{"compound": "HfZr2CoNi2Al3", "space_group": "Amm2, orthorhombic", "system": "+1% equibiaxial strain in (001)", "method": "optB88-vdW", "density of states within about 0.2 eV of the Fermi level [states/eV per atom]": 0.713}
{"compound": "EuNiSn3", "space_group": "I4mm", "system": "+1.6% biaxial strain in the (001) plane", "method": "PBEsol", "density of states within about 0.2 eV of the Fermi level [states/eV per atom]": 0.675, "spin polarisation near the Fermi level [%]": 45.98, "largest spin moment on one atom [μB]": 6.567, "energy relative to the unstrained cell [meV/atom]": 4.047, "mean in-plane stress, positive in tension [GPa]": 1.711}
{"compound": "corundum-type V2O3", "space_group": "R-3c", "method": "AM05", "density of states within about 0.2 eV of the Fermi level [states/eV per atom]": 0.713, "spin polarisation near the Fermi level [%]": 55.89, "largest spin moment on one atom [μB]": 1.154, "experimental value": "ordered moment = 1.2 μB (for V)"}
{"compound": "IrRhGe4", "space_group": "P4/mmm, tetragonal", "method": "HSE06", "density of states within about 0.2 eV of the Fermi level [states/eV per atom]": 0.289}
{"compound": "Sr4Ag3Ga", "space_group": "Pmm2", "system": "on the lattice of Sr4Zn3Ga", "method": "HISS", "density of states within about 0.2 eV of the Fermi level [states/eV per atom]": 0.582}
{"compound": "molybdenum tetraboride", "space_group": "Immm, orthorhombic", "method": "HSE06", "density of states within about 0.2 eV of the Fermi level [states/eV per atom]": 0.060, "shear modulus (Hill average) [GPa]": 265.7, "Young's modulus (Hill average) [GPa]": 615.3, "Poisson's ratio (Hill average)": 0.158, "longitudinal speed of sound in a polycrystal [km/s]": 10.88, "transverse speed of sound in a polycrystal [km/s]": 6.939}
{"compound": "VPSe", "space_group": "Immm, orthorhombic", "method": "TM", "density of states within about 0.2 eV of the Fermi level [states/eV per atom]": 0.579, "spin polarisation near the Fermi level [%]": 29.18, "largest spin moment on one atom [μB]": 0.661}
{"compound": "B5N2P2Sb", "space_group": "R3m, rhombohedral", "method": "mBEEF", "remark": "doubtful", "density of states within about 0.2 eV of the Fermi level [states/eV per atom]": 0.134}